Computed values

Formula  Symmetry  Case  Method  Result
B2 AlIr  -  (111) in-plane biaxial strain of +1.5%, no out-of-plane cell relaxation  HSE  near-Fermi-level density of states (DOS, window half-width ≈ 0.2 eV) 0.164 states/eV per atom; E(ε) − E(0) 11.24 meV/atom; mean in-plane stress (negative in compression) 8.369 GPa
monoclinic Sn2Cd2MgO5  Cm, no. 8  with the lattice vectors of MgCd2Zn2O5  HSE  near-Fermi-level density of states (DOS, window half-width ≈ 0.2 eV) 0.058 states/eV per atom